Simulation summary

monoclinic HfO2 (P21/c), As on O's site, in its lowest form at each charge
functional: DFT-r2SCAN
remark: not checked against measurements
V_rel (q = +1, E_F = VBM): 8.8 Å^3
relaxation volume ΔV_rel of the +1 charge state, Fermi energy at the conduction band edge: 9.7 Å^3
change in formation energy per unit tensile biaxial strain in the (001) plane for charge state +1 with the Fermi level at the valence band maximum: -301 meV/%
∂E_form/∂ε for [100] uniaxial loading with free lateral relaxation, tensile strain positive, charge +1, Fermi energy at the VBM: -60 meV/%

a-InGaZnO4 (cooling rate 3 K/ps), O atom (bonded to 1 In, 1 Ga and 1 Zn; 2.83 Å from the defect) at interstitial H (charge +1; as a hydroxyl; nearest metals Zn at 2.4 Å, Zn at 2.5 Å, In at 2.6 Å, Ga at 2.9 Å and In at 3.0 Å)
functional: HSE06 on r2SCAN geometries
remark: such values missed their lab check; a learned potential made the glass; includes a lasting rearrangement of the glass
NQCC C_Q for ¹⁷O: -5.07 MHz

diamond cubic Si (Fd-3m), O on Si's site, charge 0, C2v symmetry, local vibrational mode: the highest of 2, an asymmetric Si-O-Si stretch
functional: PBEsol at r2SCAN's lattice
harmonic frequency calculated in the 64-atom host supercell with one k-point: 796 cm^-1

α-quartz silicon dioxide (P3_221), defect pair of C on the O site and Mg on the Si site, charge -1, spin 1/2, about C1 symmetry, nucleus: Si with 4 O at 1.60 to 1.63 Å, 2.9 Å from the atom with the most spin
functional: DFT-HSE06
remark: the isotropic part lacks core polarization
Si-29 contact hyperfine constant: -14.0 MHz
A_dip(²⁹Si) (A∥ = A_iso + 2A_dip): -2.36 MHz

gas-phase reaction ZrCl4 + NH3 → ZrCl3(NH2) + HCl
functional: transition-state theory on r2SCAN-D4//PBE0-D3(BJ)
remark: not checked against measurements; the saddle lies below the separated products; the barrier from the reactants' complex may be much higher
log10 of the pseudo-first-order rate constant in s⁻¹ at 100 Pa of co-reactant and 200 °C: -4.2
log10 of the pseudo-first-order rate constant in s⁻¹ at 100 Pa of co-reactant and 300 °C: -2.8
log10 of the pseudo-first-order rate constant in s⁻¹ at 100 Pa of co-reactant and 400 °C: -1.8

decomposition of surface-bound C2H6 to surface-bound C2H5 and hydrogen adatom on Ru(0001)
functional: harmonic transition-state theory on r2SCAN+rVV10//rev-vdW-DF2
remark: the same calculation in rev-vdW-DF2 missed its lab check on barriers
log10 of the forward rate constant in s⁻¹ at 200 °C: 7.4
log10 of the forward rate constant in s⁻¹ at 300 °C: 8.2
log10 of the forward rate constant in s⁻¹ at 400 °C: 8.8
log₁₀(k_−1/s⁻¹), reverse step, per site with θ = 1 for each reacting adsorbate, T = 300 °C: 4.9
reactive sticking coefficient at 300 °C (log10): -2.8

ALD surface step Si2H6* + F* → SiH3SiH2* + HF* on Mo(110) with 10.7 nm⁻² of preadsorbed F, lateral cell area: 1.12 nm²
functional: rev-vdW-DF2
remark: not checked against measurements; the layer rearranges into a higher form than its reference, and a lower one may exist; an adsorbed state may be short-lived; it may split as it lands; the layer has a lower arrangement that the search missed
ΔE_r (each adsorbed species calculated separately): -0.85 eV

4H-SiC (space group P6₃mc) with 0.781% of the C atoms replaced by Ge (3.8×10²⁰ cm⁻³), periodic supercell, dopant charge state q = 0, k site next to 4 Si, undoped r2SCAN cell parameters, site point group 3m, SOC not included
functional: TASK on r2SCAN geometries
remark: not checked against measurements; another form is close in energy, and other methods may prefer it; the valence band edge is ill-defined
E_v(doped) − E_v(undoped) for the lowest sublevel of the split edge: -0.071 eV
Bloch spectral weight of the lowest level of the split VBM: 75 %
valence band edge shift due to doping (second split component from the bottom): 0.447 eV
spectral weight in the next-to-lowest level arising from valence band edge splitting: 20 %

Te substituting for Se in free-standing monolayer GaSe
functional: r2SCAN+rVV10
remark: a lower bound, as the guest's own compounds aren't counted; not checked against measurements
defect formation energy in the neutral charge state, Ga-rich limit, elemental solid Te reference: -0.62 eV
defect formation energy in the neutral charge state, Se-rich limit, elemental solid Te reference: 0.64 eV

ordered Hf0.5Zr0.5O2 (P2_1), P on the O site, ordered alloy, Wyckoff position 2a, neighbors: 2 Zr + 1 Hf + 1 O, mean distance 2.21 Å
functional: DD-RSH-CAM
minimum P–Zr interatomic distance in charge state -1: 2.38 Å
distance of the P atom from the lattice site, charge -1: 0.61 Å